compound, symmetry, system, method, remark, result
low quartz (silicon dioxide), -, "S at the O position next to S at the O position (S_O–S_O), charge +1, spin 1/2, about C2 symmetry, nucleus: S with 2 Si at 2.13 to 2.15 Å, part of the defect and with the most spin, mean of 2 alike", r²SCAN on HSE06 geometries, -, ³³S nuclear quadrupole coupling constant 14.3 MHz; net unpaired spin inside the atomic Voronoi polyhedron 0.436 electrons
H loss from Si2H6* to give SiH3SiH2* and H* on the Si-terminated (10-12) facet of TaSi2 already carrying 9.2 Cl adatoms per nm², -, 1.53 nm² cell, RPBE//rev-vdW-DF2, "the surface itself rearranges; the layer rearranges into a lower form than its reference; it may split as it lands; the layer has a lower arrangement that the search missed; counts from the reactant's rearranged layer; the top may be too high, as its layer is in a higher form than the reactant's; may include a further rebuilding of the surface; the layer is metastable; no saddle was found on the path; the reactant is unbound in this method, so this means little", "maximum energy along the proposed reaction path, relative to the adsorbed reactant 2.48 eV"
reactant complex of the gas-phase ligand exchange Ti(N(CH3)2)2Cl2 + Zn(C2H5)2 → Ti(N(CH3)2)2(C2H5)Cl + Zn(C2H5)Cl, -, singlet, ωB97X-D3(BJ), -, Zn-Cl internuclear distance for the bond formed in going from reactants to products 2.86 Å; Mayer bond order of the Zn–Cl bond formed in the reaction 0.09
amorphous InZnO_x (In/Zn = 1/2), -, "O atom (of a hydroxyl; neighbours Zn at 2.07 Å (which has 4 O), In at 2.17 Å (5 O), Zn at 2.21 Å (4 O); H at 0.974 Å; 0.97 Å from the defect) at an O vacancy holding two H (charge +2; as one H on metal and a hydroxyl; the missing O was bonded to 2 In and 2 Zn; nearest metals In at 2.1 Å, Zn at 2.1 Å, Zn at 2.4 Å, In at 2.8 Å and Zn at 3.0 Å)", LAK ΔSCF on r²SCAN geometries, "a learned potential made the glass; without the cell's charged background, about 0.2 eV higher per unit of positive charge", "O 1s chemical shift in binding energy, referenced to the average of all O sites in the defect-free film 1.97 eV"
bare Ir(111) slab, -, "surface Ir atom (bonded to 9 Ir, and to C of the adsorbate; 0.1 Å above the adsorbate-free surface's top heavy atom; one of 2 alike) beside the adsorbed product of the step Et* → CH2=CH2* + H* (earlier: Et is adsorbed alone), coverage 0.98 per nm²", r²SCAN on r²SCAN+rVV10 geometries, the product may have lower forms, "ground-state Bader charge of Ir 0.06 e; Bader atomic charge q(Ir) in the core-hole final state, hole charge counted -0.12 e"
O vacancy plus F close to the interface between Al2SiO5 and the (0001) face of GaN, -, "1.1 Å into the amorphous Al2SiO5 from interface 2, the N face, (000-1), of GaN against Al2SiO5", r2SCAN meta-GGA, one site in one model; a lower structure may be missing; not checked against measurements, "reaction energy ΔE of passivation by atom exchange with F2 molecules, for a Fermi level in the middle of the GaN band gap (ΔE < 0 if exothermic) -4.77 eV; passivation energy E_pass (HF in, 1/2 H2 out, negative = exothermic) at midgap Fermi level of GaN -1.95 eV"
bare bixbyite Y2O3(111), -, "ligand transfer O* + Hacnac → O-H* + acnac* (acnac = 4-iminopent-2-en-2-olate), which hands acnac to a top Y atom (originally bonded to 5 O), 1.94 nm² cell", r²SCAN+rVV10, not checked against measurements, initial-state adsorption energy E_ads (negative values indicate binding) -1.92 eV
dimerized Si(100)-(2×1) with one terminal Si-Br bond per dimer atom, -, "etch step (*Si)2SiBr2 + F2(g) → (*Si)SiBr2F + *SiF (F2 breaking the Si-Si back bond; once the site has reacted with 1 Br2), 1.18 nm² cell", HSE06-D3(BJ)//r²SCAN+rVV10, "includes the strain of a crowded layer; its k-points omit Γ, so the gap may be too wide; one ligand starts as a bridge to another atom", "theoretical electronic gap of the starting thin slab model, counting surface states 1.85 eV; vacuum-referenced highest occupied eigenvalue of the slab prior to the step -6.11 eV; slab LUMO energy vs. vacuum before the reaction step -4.26 eV"
Mg3CdTe4, P-43m, "O at the Te position (O_Te), an ordered alloy, in the growth that favours it most, with chemical potentials relative to the elements of -5.03 eV for O and -1.03 eV for Te", r²SCAN+rVV10 with HSE06 band edges, not checked against measurements, "formation energy (charge +1, Fermi level at VBM) 2.17 eV; formation energy (charge 0, Fermi level at VBM) 2.25 eV; formation energy (charge -1, Fermi level at VBM) 4.75 eV; formation energy (charge -2, Fermi level at VBM) 7.37 eV; formation energy (E_F = E_g/2) 2.25 eV"
Ru(0001) with 1 ML of H in fcc sites, -, "C atom (in C8H22N2Si; bonded to N and 3 C; C-N 1.48 Å, C-C 1.53 Å) of reacted SiH2(NHtBu)2 (turned into C8H23N2Si (with H from the slab, on Ru)), coverage 0.63 per nm²", r²SCAN ΔSCF on r²SCAN+rVV10 geometries, "its lab check passed, but had no case like this; other products may be lower; the hole is probably overscreened in this small cell; a charge-transfer final state, so the main line may lie higher", "E_B(C 1s) (E_F = 0, calibrated to one experimental line) 286.62 eV"
gas-phase silyl-transfer TS leading from the reactants MoOCl3 and SiH2Cl2 to the products MoO(SiHCl2)Cl2 and HCl, -, doublet path, ωB97X-D3(BJ), -, imaginary-mode wavenumber (magnitude) 707 1/cm; r_Mo–H (extra reactant–reactant bond) 1.94 Å; Mayer bond order (MBO) of the additional Mo–H bond linking the reactants 0.21; Hirshfeld partial charge summed over the first reactant's atoms -0.02 e; net spin population on the first reactant fragment 0.98
clean GaN(10-10) surface, -, "reaction AsH3(g) → AsH2* + H* (dissociative adsorption; AsH2 goes to the Ga atom and H to the N atom) at two top atoms that face each other across a trough (bare Ga and bare N), 1.32 nm² cell", transition-state theory on ωB97M-V//r²SCAN+rVV10, r2SCAN+rVV10 missed its lab check on barriers, log10 of the rate in s⁻¹ per unoccupied site for gas-phase reactant at 1 Torr crossing the barrier at 1100 °C 4.5; log10 of the rate constant in s⁻¹ from the adsorbed state at 700 °C 11.4; log10 of the rate constant in s⁻¹ from the adsorbed state at 900 °C 11.6; log10 of the rate constant in s⁻¹ from the adsorbed state at 1100 °C 11.8
V2N (divanadium nitride), P-31m, "Be diffusion via vacancies, on V's site, paired with a vacancy of V", r2SCAN meta-GGA, not checked against measurements; a structure wasn't relaxed in its final electronic state; activation energies built on it missed their lab check, "diffusion barrier along [001] 2.55 eV; upper bound on the 3D migration barrier 2.62 eV; highest transition-state energy among the impurity hops, referenced to the ground-state impurity–vacancy complex 1.14 eV"
"reaction intermediate of Co(CH2CHCH2)(CO)3 + BCl3 → CoCl(CO)3 + BCl2CH2CHCH2 (ligand exchange, gas phase)", -, "singlet, with both the old and the new bonds", PBE0-D3(BJ)//ωB97X-D3(BJ), not checked against measurements, 298 K enthalpy referenced to the isolated reactants -17.8 kJ mol⁻¹
Ga vacancy point defect near the junction of GaN(0001) and Al0.5Ga0.5N lattice-coherent with it in the plane, -, "6.2 Å into the GaN from interface 1, the Ga face, (0001), of GaN against Al0.5Ga0.5N, at a site bonded to 4 N", TASK, one site in one model; one charge is only metastable; the defect moves or rebonds away from this site; a broken-symmetry spin state; the same calculation in HSE06 missed its lab check, defect transition level (+2/+1) above E_V of GaN -0.29 eV
OsAl, Pm-3m, "free-standing 1.06 nm thick (110) film, 5 atomic layers, 300 K, current along [1-10]", r2SCAN meta-GGA, not checked against measurements, "ballistic conductance normalised to width 13.1 G₀/nm; ballistic conductance normalised to cross-sectional area 0.955 ×10¹⁵ S/m²; conductance per unit cross section relative to bulk in the ballistic limit 0.703; bulk-normalized conductivity (CRTA, same τ as bulk) 0.529"
Pmn21-HfO2 (polar orthorhombic) as a freestanding (011) slab 5 cation layers thick, -, "indexed on a 3.4 × 5.1 × 3.8 Å cell, at -1.5% biaxial strain, bare, faces named by its polarization as cut", PBEsol on r²SCAN+rVV10 geometries, "not checked against measurements; the film left that phase as it relaxed, and what it became depends on the search", "surface excess energy per unit area, averaged over both sides and referenced to the equally strained crystal 0.839 J/m²; energy relative to the unstrained bulk monoclinic (P21/c) phase 353.0 meV per cation; vacuum level on the side the polarization points toward minus that on the opposite side 0.00 eV"
MoC (molybdenum monocarbide), P-6m2, "Re solute, rich limits set by the pure elements or spontaneous vacancies, ignoring other compounds", optB86b-vdW on r²SCAN geometries, not checked against measurements, "equilibrium E_a for interstitial diffusion from the ground-state site, Mo-rich 11.52 eV; equilibrium E_a for interstitial diffusion from the ground-state site, C-rich 11.97 eV"
"In-Ga-Zn oxide (amorphous, 4:1:1 metal atomic ratio)", -, "O atom (bonded to 3 In and 1 Zn; 3.96 Å from the defect) at interstitial H (charge -1; as a hydroxyl; nearest metals In at 2.6 Å, In at 2.7 Å, In at 2.7 Å, In at 3.0 Å and In at 3.1 Å)", LAK on r²SCAN geometries, "such values missed their lab check; a learned potential made the glass; it may ionize in a larger cell; metals trap two of the electrons, and in HSE06 such forms are almost never as stable as charge +1", C_Q(¹⁷O) -1.33 MHz
F adlayer on the Al-terminated NiAl(100) surface, -, 1.0 nm² cell, RPBE//rev-vdW-DF2, "not checked against measurements; may be far too high, as forms that rebuild the surface were set aside", "ΔE_f per adsorbate at 20.1 nm^-2 vs. F2(g), mean -3.88 eV"
transition state of the gas-phase protolysis Ru(MeCp)2 + HCOOH → Ru(HCOO)(MeCp) + MeCpH, -, singlet path; MeCpH: 1-methylcyclopentadiene, ωB97X-D3(BJ), -, d(H–C) of the forming bond 1.14 Å; forming-bond H-C Mayer BO 0.80
alpha-aluminium oxide, -, "Ru in an interstitial position (Ru_i), charge +3, spin 1/2, about C1 symmetry, nucleus: O with 4 Al at 1.88 to 2.17 Å and 1 Ru at 2.05 Å, 2.05 Å from the atom with the most spin", HSE06 hybrid DFT, -, ¹⁷O isotropic hyperfine coupling constant -0.54 MHz; uniaxial hyperfine constant b of the oxygen-17 nucleus (A∥ = a + 2b) -4.76 MHz; ¹⁷O quadrupole coupling constant -3.06 MHz; EFG asymmetry parameter η 0.36; net unpaired spin inside the atomic Voronoi polyhedron 0.030 electrons; l = 1 component of the spin population in the atom's PAW sphere 0.015 electrons
SiHCl3 adsorbed on Si-terminated IrSi(011) (b < a < c) precovered with 7.6 Si nm⁻², -, 1.57 nm² cell, r²SCAN+rVV10//rev-vdW-DF2, the same calculation in rev-vdW-DF2 missed its lab check on clean surfaces, adsorbate binding energy (negative = attractive) -0.47 eV; weakening of adsorption relative to the clean surface (positive if weaker) 0.07 eV
Si on C's site near the interface of nitrided SiO2 on the polar faces of 4H-SiC, -, "3.1 Å into the 4H-SiC from interface 2, the C face, (000-1), of 4H-SiC against nitrided SiO2, at a site bonded to 4 Si", HISS, one site in one model; not converged with the cell's size; the same calculation in HSE06 missed its lab check, "ε(+1/0) − E_VBM, 4H-SiC 0.70 eV"